Relaxed structures from a DFT study of these cases:
- a Si dangling bond (backed by three O) with Sb in place of the Si near the interface of SiO2 on Si0.75Ge0.25(110) strained to Si
- a Si dangling bond (backed by three O) near the interface of SiO2 on Si0.75Ge0.25(110) strained to Si

They can include metastable forms and reference structures, such as a clean host or a free molecule. Learned potentials proposed many of the starting structures, and made any amorphous part.

A periodic cell (Ge24H5O73SbSi127, charge -2), relaxed in r2SCAN:
230
Lattice="10.8886 0 0 0 11.5491 0 -0.1192 0.8476 31.2664" pbc="T T T"
Si 1.479 0.324 0.63
Si 1.494 4.106 0.557
Si 7.955 6.075 0.632
Si 7.918 2.167 0.653
Si 2.85 6.048 0.684
Si 1.44 7.906 0.667
Si 2.713 9.883 0.712
Si 2.882 2.21 0.783
Si 6.664 4.138 0.848
Si 6.706 8.04 0.838
Si 8.078 9.936 0.831
Si 6.625 0.212 0.862
Si -0.01 0.299 2.508
Si 9.482 2.199 2.459
Si 0.001 4.117 2.452
Si 9.478 6.023 2.468
Ge -0.001 7.949 2.584
Si 9.523 9.922 2.647
Si 4.014 6.054 2.716
Si 3.979 9.904 2.692
Si 5.34 0.246 2.79
Si 4.033 2.178 2.788
Ge 5.383 4.122 2.82
Ge 5.389 7.996 2.792
Si 1.225 0.268 4.535
Si 8.156 2.187 4.471
Si 1.272 4.164 4.488
Si 8.188 6.043 4.508
Si 6.777 0.29 4.625
Ge 2.597 2.197 4.646
Si 2.656 6.045 4.615
Si 1.283 7.933 4.619
Ge 2.63 9.895 4.636
Ge 8.169 9.899 4.627
Si 6.851 4.125 4.665
Si 6.809 7.938 4.678
Si 10.847 0.241 6.511
Ge 9.469 2.177 6.49
Ge -0.019 4.16 6.503
Si 4.079 6.043 6.502
Si 9.485 6.088 6.468
Si 5.452 0.255 6.571
Ge 4.074 2.216 6.592
Si 5.471 4.149 6.562
Si 5.425 7.97 6.576
Si 10.857 7.972 6.555
Si 4.077 9.9 6.566
Si 9.512 9.888 6.596
Ge 8.119 6.066 8.431
Ge 1.343 0.277 8.472
Si 6.793 0.27 8.494
Si 2.703 2.228 8.538
Si 8.127 2.197 8.482
Si 1.333 4.11 8.478
Si 6.774 4.107 8.491
Ge 2.716 6.053 8.476
Si 1.338 8.008 8.475
Si 6.748 8.022 8.524
Si 2.739 9.884 8.504
Si 8.15 9.904 8.513
Si -0.021 0.284 10.443
Si 9.501 2.196 10.394
Si -0.002 4.089 10.411
Si 4.087 6.101 10.44
Ge 9.562 6.076 10.406
Si 0.031 8.031 10.44
Si 9.531 9.912 10.414
Ge 5.415 11.824 10.449
Si 4.019 2.208 10.463
Ge 5.419 4.131 10.459
Si 5.435 7.999 10.48
Si 4.043 9.874 10.457
Si 8.148 2.203 12.325
Si 1.331 4.119 12.349
Si 2.692 2.2 12.396
Si 6.797 4.111 12.408
Ge 2.691 6.08 12.364
Ge 8.149 6.069 12.392
Si 1.315 8.032 12.403
Si 6.75 8.003 12.429
Si 2.724 9.903 12.414
Ge 8.172 9.909 12.389
Si 1.363 11.816 12.356
Si 6.787 11.854 12.403
Si 4.079 2.194 14.309
Ge 9.549 2.234 14.255
Si 5.448 4.094 14.33
Si 0.029 4.174 14.297
Ge 4.122 6.086 14.334
Si 9.553 6.081 14.304
Si -0.013 8.002 14.345
Si 5.434 11.841 14.331
Si 5.442 8.057 14.393
Si 4.045 9.941 14.393
Si 9.502 9.886 14.377
Ge 0.04 11.791 14.354
Si 1.476 4.118 16.15
Ge 8.106 6.076 16.204
Si 2.797 2.189 16.266
Ge 8.225 2.21 16.274
Si 6.769 4.111 16.257
Si 2.745 6.053 16.274
Si 8.1 9.928 16.266
Si 6.772 11.842 16.26
Si 1.375 11.868 16.341
Ge 1.326 7.997 16.361
Si 6.714 8.041 16.389
Si 2.734 9.945 16.383
Si 0.21 4.209 18.064
Si 9.541 5.954 18.061
Si 4.134 2.2 18.212
Si 9.692 2.343 18.174
Si 5.466 4.126 18.218
Si 4.052 6.004 18.206
Si 9.438 9.985 18.167
Si 5.466 11.809 18.209
Si 5.307 7.963 18.35
Si 10.69 7.988 18.255
Si -0.009 11.829 18.259
Si 4.015 9.988 18.382
H 3.228 2.195 19.403
O 8.658 2.76 19.403
O 8.641 5.514 19.389
O 1.061 4.361 19.496
O 6.444 11.747 19.547
O 6.408 4.124 19.59
O 3.157 5.979 19.598
O 8.555 10.124 19.57
O 0.869 11.604 19.645
O 6.118 7.685 19.792
O 3.152 10.289 19.782
Si 7.984 4.136 19.932
Si 1.932 5.355 20.431
Si 0.297 7.941 20.527
Si 7.442 10.87 20.456
Si 1.789 10.661 20.585
O 1.045 6.572 21.02
O 1.089 9.272 21.022
H 9.874 7.964 21.205
Si 6.129 8.199 21.313
O 6.673 9.724 21.312
O 8.251 4.12 21.508
O 8.093 11.905 21.524
O 2.493 4.518 21.693
O 4.654 8.223 22.004
O 1.983 11.474 21.967
O 7.007 7.214 22.284
O 3.103 2.115 22.64
O 4.953 3.997 22.595
Si 3.354 3.708 22.756
Si 8.727 4.597 22.949
Si 7.693 0.836 23.007
O 6.598 2.017 23.034
O 9.202 6.152 23.02
Si 2.087 0.979 23.177
O 9.965 3.708 23.461
Si 8.12 7.278 23.472
Si 6.085 3.429 23.616
Si 4.478 8.342 23.609
O 8.449 8.87 23.64
O 0.7 1.679 23.652
O 9.014 1.269 23.812
O 7.377 4.378 23.846
O 6.998 11.164 23.782
O 3.246 9.299 23.982
Si 10.205 2.284 24.192
O 4.129 6.871 24.221
O 2.936 4.09 24.287
O 5.86 8.908 24.251
Si 7.266 9.707 24.415
O 2.671 11.772 24.493
O 0.775 10.05 24.743
H 0.347 9.193 24.787
O 7.831 6.86 25.036
Si 2.366 10.246 24.96
O 5.341 3.288 25.062
Si 3.893 3.826 25.576
O 10.117 2.532 25.8
Si 3.618 6.726 25.758
O 2.012 6.988 25.855
O 7.664 9.97 25.952
O 10.292 7.151 26.102
O 9.066 4.885 26.332
O 4.005 5.259 26.331
Si 8.807 6.485 26.278
O 3.262 2.696 26.525
O 2.773 9.969 26.505
O 4.382 7.88 26.574
Si 0.8 7.038 26.925
Sb 6.746 11.473 26.851
Si 9.459 3.449 26.965
O 5.206 10.38 27.148
Si 4.043 9.307 27.277
O 8.12 2.799 27.628
O 8.137 7.041 27.63
O 1.369 1.306 27.782
O 0.883 5.739 27.852
O 0.96 8.294 27.907
Si 2.643 2.28 27.951
O 10.466 3.593 28.222
O 7.431 10.972 28.596
O 9.856 12.044 28.557
O 2.168 3.628 28.712
O 9.645 9.453 28.728
O 3.744 1.483 28.833
Si 0.792 4.469 28.828
O 3.841 8.897 28.834
O 7.344 4.958 28.885
Si 7.439 3.366 29.001
Si 7.406 6.56 28.987
Si 0.534 12.128 28.963
O 5.925 2.814 29.06
O 5.9 7.154 29.064
Si 0.319 9.188 29.075
O 1.094 10.614 29.113
Si 8.918 10.844 29.154
Si 4.752 8.004 29.844
Si 4.786 2.066 29.931
O 8.296 2.937 30.311
O 8.301 6.97 30.281
O 0.677 1.344 30.38
O 0.553 4.892 30.363
O 0.453 8.52 30.532
O 3.762 6.997 30.642
O 5.497 0.91 30.798
O 5.511 9.011 30.849
H 3.519 10.743 30.821
O 8.936 10.919 30.764
O 3.97 3.066 30.896
H 5.585 5.027 30.982

A periodic cell (Ge24H5O73SbSi127), relaxed in r2SCAN:
230
Lattice="10.8886 0 0 0 11.5491 0 -0.1192 0.8476 31.2664" pbc="T T T"
Si 1.512 4.112 0.542
Si 1.496 0.331 0.615
Si 7.936 2.172 0.639
Si 7.972 6.088 0.621
Si 2.866 6.055 0.669
Si 1.456 7.911 0.657
Si 2.726 9.889 0.701
Si 2.9 2.216 0.77
Si 6.686 4.146 0.837
Si 6.722 8.05 0.825
Si 8.095 9.947 0.817
Si 6.641 0.221 0.856
Si 0.008 0.31 2.505
Si 9.501 2.21 2.457
Si 0.022 4.131 2.452
Si 9.496 6.034 2.46
Ge 0.017 7.959 2.579
Si 9.542 9.933 2.641
Si 4.033 6.06 2.705
Si 3.994 9.911 2.687
Si 5.355 0.253 2.784
Si 4.051 2.187 2.784
Ge 5.403 4.132 2.808
Ge 5.406 8.004 2.781
Si 1.243 0.276 4.54
Si 8.164 2.2 4.465
Si 1.29 4.166 4.486
Si 8.203 6.049 4.491
Si 6.787 0.296 4.621
Ge 2.618 2.205 4.642
Si 2.673 6.054 4.599
Si 1.303 7.949 4.613
Ge 2.649 9.907 4.631
Ge 8.185 9.91 4.614
Si 6.858 4.135 4.656
Si 6.826 7.951 4.667
Si 10.854 0.249 6.507
Ge 9.47 2.174 6.478
Ge -0.016 4.154 6.491
Si 4.082 6.046 6.502
Si 9.499 6.091 6.463
Si 5.458 0.262 6.561
Ge 4.077 2.212 6.59
Si 5.472 4.148 6.554
Si -0.024 7.983 6.552
Si 5.435 7.975 6.566
Si 4.083 9.902 6.56
Si 9.515 9.893 6.587
Ge 8.126 6.063 8.422
Ge 1.347 0.269 8.47
Si 6.792 0.268 8.49
Si 2.703 2.223 8.531
Si 8.128 2.192 8.466
Si 1.335 4.109 8.478
Si 6.776 4.104 8.491
Ge 2.719 6.051 8.472
Si 1.339 7.997 8.478
Si 6.75 8.007 8.521
Si 2.739 9.876 8.499
Si 8.147 9.9 8.501
Si 9.49 2.188 10.392
Si -0.011 4.087 10.408
Si 4.078 6.085 10.429
Ge 9.544 6.062 10.399
Si 0.019 8.019 10.433
Si 9.515 9.9 10.416
Si -0.033 11.82 10.437
Ge 5.407 11.815 10.445
Si 4.013 2.202 10.465
Ge 5.419 4.124 10.458
Si 5.431 7.986 10.476
Si 4.037 9.863 10.467
Si 8.134 2.191 12.321
Si 2.68 2.186 12.396
Si 1.32 4.1 12.351
Si 6.784 4.093 12.413
Ge 2.679 6.063 12.354
Ge 8.137 6.051 12.387
Si 1.309 8.018 12.409
Si 6.745 7.99 12.433
Si 2.709 9.898 12.417
Ge 8.163 9.897 12.388
Si 1.345 11.804 12.358
Si 6.777 11.833 12.401
Si 4.058 2.169 14.306
Ge 9.522 2.214 14.252
Si 0.01 4.149 14.298
Si 5.427 4.07 14.332
Ge 4.1 6.063 14.335
Si 9.53 6.06 14.313
Ge 0.018 11.778 14.348
Si 5.42 11.823 14.324
Si -0.027 7.977 14.357
Si 5.427 8.03 14.393
Si 4.033 9.917 14.389
Si 9.487 9.863 14.377
Si 1.456 4.095 16.158
Ge 8.08 6.05 16.206
Si 2.778 2.164 16.264
Ge 8.204 2.189 16.271
Si 6.741 4.086 16.27
Si 2.728 6.03 16.269
Si 8.081 9.905 16.264
Si 1.354 11.844 16.337
Si 6.757 11.824 16.256
Ge 1.307 7.968 16.367
Si 6.693 8.014 16.387
Si 2.712 9.918 16.379
Si 0.19 4.189 18.077
Si 9.518 5.934 18.066
Si 4.112 2.174 18.217
Si 9.668 2.319 18.182
Si 5.441 4.103 18.239
Si 4.033 5.984 18.209
Si 9.415 9.965 18.173
Si 5.454 11.793 18.213
Si 10.667 7.969 18.257
Si -0.03 11.806 18.265
Si 5.29 7.939 18.363
Si 4.005 9.968 18.382
H 3.188 2.163 19.392
O 8.624 2.742 19.39
O 8.604 5.495 19.375
O 1.045 4.332 19.497
O 6.44 11.733 19.535
O 6.383 4.101 19.602
O 3.106 5.98 19.571
O 8.534 10.104 19.567
O 0.859 11.58 19.634
O 6.111 7.668 19.789
O 3.132 10.267 19.762
Si 7.962 4.117 19.944
Si 1.912 5.334 20.439
Si 0.281 7.923 20.539
Si 7.427 10.858 20.464
Si 1.78 10.645 20.588
O 1.012 6.545 21.019
O 1.083 9.251 21.012
H 9.846 7.96 21.189
Si 6.122 8.181 21.319
O 6.649 9.712 21.301
O 8.261 4.104 21.507
O 8.086 11.895 21.517
O 2.502 4.508 21.684
O 4.644 8.198 21.998
O 1.985 11.465 21.955
O 7.011 7.2 22.274
O 3.105 2.105 22.622
O 4.957 3.988 22.59
Si 3.36 3.695 22.757
Si 7.696 0.829 23.008
O 6.605 2.012 23.027
Si 8.733 4.588 22.952
O 9.205 6.144 23.007
Si 2.093 0.971 23.172
O 9.972 3.699 23.457
Si 8.124 7.269 23.468
O 0.706 1.669 23.641
Si 6.089 3.422 23.615
Si 4.473 8.329 23.607
O 8.448 8.862 23.625
O 9.022 1.26 23.803
O 7.38 4.374 23.841
O 7.001 11.154 23.778
O 3.242 9.287 23.972
Si 10.213 2.273 24.187
O 4.132 6.861 24.224
O 5.861 8.897 24.234
O 2.941 4.075 24.285
Si 7.266 9.695 24.409
O 2.679 11.762 24.482
O 0.776 10.049 24.736
H 0.338 9.199 24.808
O 7.845 6.854 25.032
Si 2.367 10.237 24.953
O 5.346 3.279 25.061
Si 3.901 3.82 25.575
O 10.127 2.522 25.796
Si 3.631 6.721 25.764
O 2.027 6.988 25.867
O 7.66 9.953 25.949
O 10.307 7.154 26.102
O 9.083 4.883 26.327
O 4.014 5.252 26.332
Si 8.825 6.483 26.271
O 3.272 2.695 26.533
O 2.777 9.959 26.498
O 4.401 7.876 26.576
Sb 6.753 11.467 26.839
Si 0.812 7.04 26.93
Si 9.474 3.446 26.955
O 5.206 10.389 27.15
Si 4.051 9.306 27.268
O 8.133 2.803 27.624
O 8.156 7.039 27.627
O 1.383 1.306 27.791
O 0.891 5.745 27.867
O 0.969 8.295 27.919
Si 2.653 2.283 27.955
O 10.477 3.588 28.219
O 7.435 10.976 28.595
O 9.864 12.048 28.553
O 2.176 3.626 28.73
O 9.649 9.454 28.734
O 3.751 1.489 28.849
Si 0.798 4.467 28.826
O 3.853 8.9 28.832
O 7.364 4.962 28.908
Si 7.46 3.369 28.994
Si 7.43 6.565 28.982
Si 0.54 12.129 28.962
O 5.947 2.817 29.069
O 5.927 7.164 29.076
Si 0.323 9.191 29.077
O 1.098 10.617 29.134
Si 8.923 10.849 29.143
Si 4.769 8.013 29.834
Si 4.804 2.072 29.929
O 8.319 2.936 30.31
O 8.327 6.977 30.282
O 0.673 1.348 30.386
O 0.554 4.885 30.369
O 0.451 8.527 30.543
O 3.788 7.003 30.645
O 5.508 0.915 30.806
H 3.55 10.748 30.826
O 8.951 10.932 30.76
O 4.002 3.075 30.91
O 5.516 9.022 30.853
H 5.593 5.037 30.985

A periodic cell (Ge24H5O73SbSi127), relaxed in HSE06:
230
Lattice="10.8886 0 0 0 11.5491 0 -0.1192 0.8476 31.2664" pbc="T T T"
Si 1.501 0.332 0.645
Si 1.511 4.111 0.557
Si 7.967 6.094 0.633
Si 7.937 2.182 0.663
Si 2.864 6.057 0.678
Si 1.46 7.915 0.671
Si 2.729 9.891 0.728
Si 2.901 2.219 0.794
Si 6.714 8.053 0.838
Si 8.081 9.954 0.828
Si 6.637 0.233 0.875
Si 6.686 4.153 0.856
Si 0.003 0.314 2.52
Si 9.5 2.215 2.475
Si 0.018 4.136 2.462
Si 9.492 6.036 2.47
Ge 0.012 7.962 2.589
Si 9.538 9.937 2.645
Si 4.027 6.064 2.715
Si 3.994 9.916 2.709
Si 5.352 0.258 2.801
Si 4.054 2.192 2.801
Ge 5.403 4.14 2.827
Ge 5.401 8.007 2.796
Si 8.16 2.204 4.475
Si 1.286 4.174 4.491
Si 8.203 6.054 4.499
Si 1.237 0.28 4.55
Si 6.786 0.301 4.632
Si 2.67 6.059 4.607
Si 1.3 7.952 4.623
Ge 2.646 9.912 4.647
Ge 8.184 9.914 4.621
Ge 2.611 2.21 4.652
Si 6.861 4.141 4.671
Si 6.826 7.953 4.678
Si 10.851 0.251 6.514
Ge 9.468 2.177 6.485
Ge -0.019 4.16 6.496
Si 4.082 6.051 6.505
Si 9.498 6.098 6.466
Si 5.458 0.266 6.569
Ge 4.077 2.217 6.595
Si 5.471 4.154 6.561
Si -0.026 7.988 6.558
Si 5.433 7.979 6.573
Si 4.085 9.906 6.57
Si 9.514 9.897 6.592
Ge 8.123 6.069 8.422
Ge 1.347 0.273 8.472
Si 6.792 0.272 8.493
Si 2.701 2.229 8.534
Si 8.124 2.196 8.469
Si 1.335 4.113 8.481
Si 6.775 4.108 8.494
Ge 2.717 6.057 8.473
Si 1.338 8.004 8.479
Si 6.747 8.014 8.525
Si 2.74 9.879 8.503
Si 8.145 9.904 8.502
Si 9.489 2.192 10.39
Si -0.012 4.088 10.407
Si 4.077 6.092 10.428
Ge 9.546 6.068 10.396
Si 0.019 8.027 10.43
Si 9.513 9.905 10.413
Si -0.036 11.824 10.435
Ge 5.404 11.819 10.445
Si 4.01 2.207 10.465
Ge 5.415 4.129 10.457
Si 5.43 7.992 10.477
Si 4.035 9.864 10.469
Si 8.133 2.195 12.314
Si 1.319 4.104 12.346
Ge 2.675 6.069 12.349
Si 2.676 2.189 12.39
Si 6.783 4.096 12.408
Ge 8.136 6.056 12.381
Si 1.307 8.026 12.403
Si 6.743 7.995 12.432
Si 2.708 9.903 12.413
Ge 8.162 9.902 12.385
Si 1.345 11.806 12.351
Si 6.776 11.839 12.399
Ge 9.524 2.218 14.241
Si 4.056 2.172 14.293
Si 5.423 4.072 14.32
Si 0.011 4.156 14.29
Ge 4.101 6.069 14.328
Si 9.533 6.066 14.303
Si -0.027 7.983 14.349
Ge 0.018 11.78 14.339
Si 5.418 11.827 14.316
Si 5.426 8.038 14.389
Si 4.032 9.922 14.382
Si 9.485 9.864 14.372
Si 1.461 4.098 16.144
Si 2.781 2.167 16.248
Si 6.743 4.089 16.247
Ge 8.075 6.057 16.189
Si 6.756 11.826 16.244
Ge 8.203 2.193 16.258
Si 2.728 6.035 16.262
Si 8.076 9.908 16.255
Si 1.359 11.849 16.322
Ge 1.304 7.972 16.359
Si 6.688 8.021 16.383
Si 2.711 9.923 16.366
Si 9.517 5.935 18.045
Si 0.193 4.196 18.06
Si 4.119 2.177 18.194
Si 9.674 2.326 18.163
Si 5.449 4.101 18.212
Si 4.039 5.979 18.198
Si 10.655 7.974 18.242
Si 9.412 9.976 18.16
Si -0.027 11.813 18.244
Si 5.453 11.793 18.199
Si 5.28 7.943 18.359
Si 3.999 9.976 18.368
H 3.198 2.173 19.368
O 8.642 2.744 19.377
O 8.607 5.49 19.35
O 1.044 4.34 19.479
O 6.43 11.726 19.522
O 6.395 4.091 19.567
O 3.122 5.952 19.561
O 8.538 10.128 19.553
O 0.858 11.591 19.612
O 3.127 10.287 19.744
O 6.092 7.679 19.786
Si 7.969 4.114 19.92
Si 1.915 5.332 20.423
Si 0.286 7.927 20.518
Si 7.424 10.864 20.453
Si 1.773 10.657 20.567
O 1.029 6.557 20.987
O 1.083 9.259 20.976
H 9.861 7.956 21.185
Si 6.121 8.188 21.315
O 6.658 9.712 21.285
O 8.258 4.109 21.483
O 8.068 11.902 21.511
O 2.483 4.509 21.678
O 1.955 11.469 21.941
O 4.65 8.211 22.002
O 7.008 7.209 22.271
O 3.062 2.105 22.607
O 4.931 3.965 22.575
Si 3.335 3.688 22.747
Si 8.711 4.587 22.934
Si 7.679 0.823 23.004
O 6.589 2.004 23.027
O 9.188 6.139 22.997
Si 2.058 0.969 23.16
O 9.938 3.692 23.452
Si 8.118 7.267 23.467
O 0.673 1.665 23.636
Si 6.067 3.415 23.599
Si 4.477 8.337 23.608
O 8.447 8.856 23.624
O 8.999 1.254 23.805
O 7.35 4.378 23.806
O 6.991 11.144 23.767
O 3.261 9.311 23.971
Si 10.185 2.272 24.186
O 4.11 6.877 24.222
O 5.869 8.885 24.238
O 2.929 4.068 24.277
Si 7.268 9.691 24.403
O 2.653 11.768 24.468
O 0.789 10.024 24.743
H 0.37 9.167 24.811
O 5.332 3.28 25.047
O 7.854 6.852 25.033
Si 2.374 10.244 24.952
Si 3.891 3.821 25.564
O 10.101 2.528 25.793
Si 3.617 6.725 25.761
O 2.015 6.982 25.881
O 7.665 9.962 25.936
O 10.303 7.145 26.128
O 9.066 4.884 26.337
O 4.008 5.254 26.312
Si 8.818 6.482 26.282
O 3.265 2.704 26.531
O 2.802 9.976 26.493
O 4.388 7.873 26.578
Sb 6.758 11.458 26.834
Si 9.47 3.452 26.962
Si 0.809 7.048 26.951
O 5.229 10.369 27.163
Si 4.061 9.304 27.27
O 8.143 7.038 27.634
O 8.142 2.811 27.656
O 1.399 1.313 27.821
O 0.895 5.775 27.91
O 0.968 8.316 27.918
Si 2.663 2.299 27.961
O 10.492 3.606 28.206
O 7.461 10.988 28.576
O 9.885 12.054 28.583
O 2.183 3.644 28.725
O 3.772 1.521 28.849
Si 0.804 4.476 28.835
O 3.862 8.897 28.833
O 9.664 9.467 28.757
O 7.376 4.971 28.932
Si 7.471 3.381 29.023
Si 7.428 6.57 28.996
Si 0.558 12.133 28.989
O 5.959 2.839 29.107
O 5.924 7.159 29.09
Si 0.335 9.202 29.089
O 1.113 10.622 29.154
Si 8.934 10.859 29.155
Si 4.769 8.012 29.843
Si 4.808 2.093 29.948
O 8.326 2.954 30.34
O 8.318 6.988 30.296
O 0.69 1.343 30.413
O 0.561 4.867 30.384
O 0.47 8.534 30.551
O 3.783 7.012 30.657
O 5.503 0.936 30.828
O 8.925 10.937 30.768
O 3.991 3.083 30.926
O 5.516 9.016 30.863
H 3.555 10.755 30.857
H 5.592 5.037 31.006
